At the r2SCAN+rVV10 level, a wurtzite-type AlN(0001) capacitor with Ta-terminated TaC(111) electrodes at zero bias (8 cation planes thick, rock-salt TaC strained to fit the film, abrupt single-domain model, at the interface that the polarization points away from) (remark: not checked against measurements) shows an areal density of contacts from the film's N to the electrode's Ta of 12.0 per nm², a shortest length of contacts from the film's N to the electrode's Ta of 2.13 Å, a mean length of contacts from the film's N to the electrode's Ta of 2.13 Å, an areal density of contacts from the film's Al to the electrode's Ta of 36.0 per nm², a shortest length of contacts from the film's Al to the electrode's Ta of 3.22 Å and a mean length of contacts from the film's Al to the electrode's Ta of 3.22 Å.
According to r2SCAN+rVV10, a shorted capacitor of wurtzite Al0.67Sc0.33N (0001) between Ta-ended TaC(111) electrodes (8 cation planes thick, ordered alloy with zigzag chains of the rarer cation, rock-salt TaC strained to fit the film, abrupt single-domain model, at the interface that the polarization points toward) (remark: not checked against measurements) has an areal density of contacts from the film's N to the electrode's Ta of 10.9 per nm², a shortest length of contacts from the film's N to the electrode's Ta of 2.58 Å, a mean length of contacts from the film's N to the electrode's Ta of 2.61 Å, an areal density of contacts from the film's Al to the electrode's Ta of 21.7 per nm², a shortest length of contacts from the film's Al to the electrode's Ta of 2.81 Å and a mean length of contacts from the film's Al to the electrode's Ta of 2.82 Å.